Calculated properties

Mn substituting for Si at the (101) twin boundary in MnP-type NiSi, substituting for Si 1.8 Å from the boundary plane, one solute atom per 1.01 nm² by r²SCAN (remark: not checked against measurements) => energy of the segregated solute minus that of the solute on a substitutional site in bulk NiSi -0.07 eV